First-principles data

r²SCAN+SOC gives SrGa2P2 (space group #166) (remark: The undoped crystal's own electrons and holes change the coefficient by 10 μV/K or more up to 10¹⁸ per cm³ at 600 K and up to 10¹⁹ at 900 K, and the second set's often at heavier doping and lower temperature too. Those values hang on the gap, and on giving electrons and holes the same relaxation time. r2SCAN usually makes a gap too narrow. HSE06 gives these bands a gap of 0.56 eV) a 300 K conductivity-to-relaxation-time ratio (undoped) of 0.0076 ×10¹⁸ per Ω m s, a 600 K conductivity-to-relaxation-time ratio (undoped) of 0.35 ×10¹⁸ per Ω m s and a 900 K conductivity-to-relaxation-time ratio (undoped) of 1.5 ×10¹⁸ per Ω m s.
r²SCAN+SOC predicts that Ag2HgSnSe2S2 (space group #42) (remark: The undoped crystal's own electrons and holes change the coefficient by 10 μV/K or more up to 10¹⁹ per cm³ at 300 K, up to 10²⁰ at 600 K and up to 10²⁰ at 900 K, and the second set's often at heavier doping and lower temperature too. Those values, of which some even have their sign reversed, hang on the gap, and on giving electrons and holes the same relaxation time. r2SCAN usually makes a gap too narrow. HSE06 gives these bands a gap of 0.59 eV) has an undoped electrical conductivity over relaxation time along the c axis at 300 K of 0.23 ×10¹⁸ per Ω m s, an undoped electrical conductivity over relaxation time along the c axis at 600 K of 1.0 ×10¹⁸ per Ω m s and an undoped electrical conductivity over relaxation time along the c axis at 900 K of 2.3 ×10¹⁸ per Ω m s.